DFT results

1. Cd4SeS3 in I4/mmm: HSE06 calculated E_gap 0.84 eV
2. Ti8Pt8InSi7 in F-43m: GGA-PBEsol calculated E_gap 0.00 eV